Calculated properties

Formula; System; Method; Remark; Result
amorphous SiO2 bearing 4.1 silicon-bound CH3 groups per square nanometer; "C atom (in a molecule with no bond to the surface; bonded to N and 2 C) of intact adsorbed aniline, adsorbed at a surface density of 0.69 × 10¹⁴ per cm²"; PBEsol ΔSCF on r²SCAN+rVV10 geometries; "not checked against measurements; one small patch, and a learned potential made the glass"; core-level C 1s binding-energy shift (relative to C bonded to N and 2 C in gaseous aniline) -1.30 eV
hydroxylated α-Al2O3(0001), with 15.3 bridging OH per nm²; "C atom (bonded to H, O and 2 C; C-O 1.41 Å, C-C 1.52 Å) of intact adsorbed Ti(OiPr)4, coverage 0.73 per nm²"; PBEsol ΔSCF on r²SCAN+rVV10 geometries; not checked against measurements; core-level C 1s binding-energy shift (relative to C bonded to H, O and 2 C in gaseous Ti(OiPr)4) -0.15 eV
β-Si3N4(0001) surface with 6.0 NH2 and 6.0 NH groups per nm²; "C atom (in C7H13N2Zr; bonded to H, 2 C and Zr; one of 5 alike) of the adsorbed product of the step N-Zr(C5H5)(NMe2)2* + NH3 → N-Zr(C5H5)(NH2)(NMe2)* + HNMe2 (earlier: ZrCp(NMe2)3 binds at N-H and loses NMe2 as HNMe2), adsorbed at a surface density of 0.67 × 10¹⁴ per cm²"; r²SCAN ΔSCF on r²SCAN+rVV10 geometries; "not checked against measurements; the product may have lower forms"; "core-level C 1s binding-energy shift (relative to C bonded to H, 2 C and Zr in gaseous ZrCp(NMe2)3) -0.94 eV; initial-state part of the C 1s shift (relative to C bonded to H, 2 C and Zr in gaseous ZrCp(NMe2)3) -0.23 eV; final-state (screening) part of the C 1s shift (relative to C bonded to H, 2 C and Zr in gaseous ZrCp(NMe2)3) -0.71 eV"
clean (100)-oriented TiN surface; "C atom (bonded to 3 H and N; one of 6 alike) of intact adsorbed ZrCp(NMe2)3, adsorbed at a surface density of 0.86 × 10¹⁴ per cm²"; PBEsol ΔSCF on r²SCAN+rVV10 geometries; not checked against measurements; core-level C 1s binding-energy shift (relative to C bonded to 3 H and N in gaseous ZrCp(NMe2)3, after adding the adsorbate-free surface's work function) -1.95 eV